Simulation summary

* Co₄NiSi₁₀ [C2/m, no. 12]: optB88-vdW (remark: doubtful: it includes the strain energy of another functional's geometry) formation energy -0.34 eV per atom
* Ru₂CoPdSi₈ [R3̄m, no. 166]: DFT (PBE) near-Fermi-level density of states (DOS, window half-width ≈ 0.4 eV) 0.405 states/eV per atom
* ZnSnO₃ [C2/m, no. 12]: DFT-LDA CBM effective mass 0.21 m_0
* K₂AuAlI₆ [P4/mmm, no. 123]: SevenNet-0 (machine-learned potential) formation energy -0.91 eV per atom
* InAlN₂ [P3m1, no. 156], ε_biax = +2% in the (112̄0) plane: DFT (PBEsol) (remark: doubtful) ε(0) 11.6
* Pb₂GaNbO₆ [P4/mmm, no. 123]: DFT (PBE) D_calc 8.600 g/cm³, mean nearest-neighbour (NN) spacing 2.132 Å, cell parameter a 4.017 Å, unit-cell parameter c 8.054 Å, average distance from the Ga site to its 6 nearest neighbors 2.021 Å
* TaSiCSn [Pmm2]: SCAN near-Fermi-level density of states (DOS, window half-width ≈ 0.2 eV) 0.533 states/eV per atom, Fermi velocity averaged over the Fermi surface 3.800 10⁵ m/s
* OsPb [P2₁3, no. 198]: DFT (PBEsol) bulk modulus K 160 GPa
* InGaN₂ [P3m1, no. 156], ε_biax = +0.5% in the (101̄0) plane: GFN1-xTB (tight binding) (remark: without LO-TO splitting) top zone-centre optical mode 460 cm⁻¹
* Y₂GeSiO₇ [Cm, no. 8], ε_[001] = -0.5%, uniaxial: SevenNet-l3i5+D3(BJ) (machine-learned potential) strain energy per atom 0.103 meV atom⁻¹, uniaxial stress (tension positive) -0.501 GPa
* ScGa₂AlO₆ [R3, no. 146], ε_biax = +3% in the (0001) plane: DFT (PBE) (remark: doubtful) strain energy per atom 22.43 meV atom⁻¹
* HfSnSe₄ [P4̄m2, no. 115]: MACE-MPA-0 (machine-learned potential) V/N 25.7 Å³ per atom
* GeSiO4 [P21]: r2SCAN0 calculated Eg 7.54 eV
* RbAu₄Al₆ [P6̄m2, no. 187]: DFT (r2SCAN) V/N 18.6 Å³ per atom
* In₄P₃Sb [Amm2, no. 38]: DFT (PBE) θD^el 252.7 K
* Zr₂WMo₃N₆ [P3m1, no. 156], ε_biax = -2% in the (112̄0) plane: DFT (PBEsol) near-Fermi-level density of states (DOS, window half-width ≈ 0.4 eV) 0.371 states/eV per atom, strain energy per atom 18.90 meV atom⁻¹, average in-plane normal stress (+ tensile, − compressive) -14.50 GPa